First-principles data

r2SCAN+rVV10//rev-vdW-DF2 run on reaction Mo((CH3)3CN)2(N(CH3)2)2* → Mo(CH3C(CH2)(CH3)N)((CH3)3CN)(N(CH3)2)2* + H* on Mo(110) precovered with 2.3 (CH3)3CN per nm², 1.75 nm² cell (remark: the same calculation in rev-vdW-DF2 missed its lab check on clean surfaces' barriers) finished: activation barrier from the adsorbed reactant = 0.75 eV